r2SCAN-D4/SMD//B3LYP-D4 gives the aqueous cleavage of the Si-Ge bond of SiH2F-GeH3 (a cluster model of SiGe) by OH⁻ (3 further explicit waters, etchant at 1 mol/L, associative path) (remark: this method missed its lab check; rough, as its top isn't a saddle; ωB97M-V's barriers for Ge and SiGe are far above those from measured etch rates) a ΔG‡ at 25 °C (maximum rise in G from the reactants or any prior minimum) of 33.5 kJ/mol and a decadic logarithm of the Eyring–Polanyi rate per bond in s⁻¹ at 25 °C with etchant at 1 mol dm⁻³ of 6.9.
rev-vdW-DF2 gives Al(CH3)2Cl surface species on a RuAl(100) slab with aluminum termination (remark: this method missed its lab check) an adsorption energy ΔE_ads (exothermic negative) of -1.77 eV and a reaction energy to form it from solid aluminum and gaseous CH4, HCl and H2 of -1.63 eV.
harmonic transition-state theory on optB88-vdW//rev-vdW-DF2 gives the reaction Ni(dmap)2* → Ni(CH3N(CH3)CH2C(CH3)O)(dmap)* + H* on Ni/Si-terminated NiSi(111) (dmap: 1-dimethylamino-2-propoxide) (remark: the same calculation in rev-vdW-DF2 missed its lab check on barriers) a base-10 logarithm of the forward reaction rate constant in s⁻¹ at 200 °C of 5.4, a base-10 logarithm of the forward reaction rate constant in s⁻¹ at 300 °C of 6.9, a base-10 logarithm of the forward reaction rate constant in s⁻¹ at 400 °C of 8.0, a 300 °C reverse rate constant per site at unit coverages, log10(k/s⁻¹) of -7.7 and a common logarithm of the reaction probability per molecule striking the surface from the gas at 300 °C of 0.0.
HSE06 gives interstitial H in amorphous In-Ga-Zn oxide (In:Ga:Zn = 1:2:1) (171-atom sample no. 5) (remark: a learned potential made the glass; the activation energy is too high, to judge by measurements; the highest saddle's energy is only estimated) a long-range Em from the lowest-energy site in the +1 charge state of 1.16 eV.
r2SCAN+rVV10//rev-vdW-DF2 predicts that RuO3 adsorbed on the Ru(0001) surface precovered with 7.9 × 10^14 CO/cm² (slab area 1.02 × 10⁻¹⁴ cm² per cell) (remark: the same calculation in rev-vdW-DF2 missed its lab check on clean surfaces) has an adsorption energy ΔE_ads (exothermic negative) of -4.52 eV and a shift in adsorption energy vs. the clean surface (positive if weaker) of 1.08 eV.
PBEsol ΔSCF on r2SCAN geometries gives the aluminum-silicon pair (Al(Ga)–Si(Ga)) in beta-Ga2O3 (charge +1, on the Ga site with 6 O at 1.94 to 2.07 Å and the Ga site with 4 O at 1.84 to 1.87 Å, atom: O with 1 Si at 1.66 Å and 1 Al at 2.00 Å, 1.7 Å from the defect) (remark: such values missed their lab check) an O 1s XPS chemical shift vs. the equivalent site in the defect-free crystal of 0.68 eV and an O 1s core-level shift with respect to the site-averaged pristine bulk value of 0.79 eV.
PBEsol ΔSCF on r2SCAN+rVV10 geometries gives a surface O atom (bonded to H and Zn, and to Zn of the adsorbate; 0.6 Å above the adsorbate-free surface's top heavy atom) beside the adsorbed product of the step O-H* + ZnEt2 → O-ZnEt* + C2H6 on (0001) face of wurtzite-structure ZnO after hydroxylation, carrying 5.6 OH bridges per nm² (surface coverage 0.92 nm⁻²) (remark: its lab check passed, but had no case like this; the slab has an unscreened polarization field; the slab's own field lowers the top's lines by roughly 0.2 eV against the substrate's; the product may have lower forms) an O 1s BE (vs. E_vac of the adsorbate-free surface, one-point calibration to experiment) of 534.74 eV and a ΔEB(O 1s) relative to the substrate line of 1.22 eV.
DD-r2SCAN predicts that vanadium (V, which isn't a vacancy) on Ti's site in anatase TiO2 (I41/amd) (in its lowest form at each charge) (remark: the supercell may bias an open shell's anisotropy; not checked against measurements) has a lowest principal value of the force dipole tensor at defect charge q = -1, Fermi level at the top of the valence band (positive when it dilates the crystal) of -0.2 eV, an intermediate principal value of the force dipole tensor (elastic dipole, positive for dilation of the crystal) in the -1 charge state, EF at the valence band top of 3.0 eV and a largest eigenvalue of the defect force-dipole tensor at charge -1, with the Fermi level at the valence band edge (positive when the defect expands the lattice) of 6.4 eV.
transition-state theory on rev-vdW-DF2//r2SCAN+rVV10 predicts that the reaction Zr(NMe2)4 → C8H23N4Zr* + H* (by C-H scission, on the surface's metal atoms; Zr(NMe2)4 = tetrakis(dimethylamido)zirconium) at a full inhibitor layer of acetic acid (bound by AcOH → C2H3O2* + ½ H2; 5.6 per nm²) on pristine TiN(100) (1.78 nm² supercell, gas pressure 10 Pa) (remark: not checked against measurements; from a constrained structure, not a true saddle; its electronic state is in doubt; with estimated vibrations) has a lg(k/s⁻¹) for the reaction starting from the adsorbed state, 250 °C of -20.7.
transition-state theory on ωB97M-V//r2SCAN+rVV10 gives the reaction O-H* + Hf(NMe2)4 → O-Hf(NMe2)3* + HNMe2 (Hf(NMe2)4 = tetrakis(dimethylamido)hafnium) at a full inhibitor layer of HCOOH (bound by HCOOH + OH* → CHO2* + H2O; 4.1 per nm²), less one molecule per cell, on a-SiO2 slab with 4.1 surface OH per nm² (1.45 nm² supercell, gas pressure 10 Pa) (remark: not checked against measurements; one patch of a glass that a learned potential made; the slab has a lower form; with estimated vibrations) an Arrhenius activation energy for desorption of the gaseous product at 250 °C of 0.48 eV and a log10 of the first-order rate constant for desorption of the gaseous product in s⁻¹ at 250 °C of 12.1.
r2SCAN+rVV10//rev-vdW-DF2 gives the reaction TiHCpCl2* + H* → TiCpCl2* + H2* on Al-terminated Al3Ti(110) (remark: this method puts whole depositions too far uphill; may include the slab's own magnetism) a reaction energy relative to isolated adsorbed species, without coadsorbate interactions of 0.41 eV.
ωB97M-V without VV10//ωB97X-D3(BJ) predicts that gaseous SeO(OH) (name: hydroxooxoselenium) (remark: not checked against measurements) has a static electronic polarizability (αxx + αyy + αzz)/3 of 5.25 Å^3.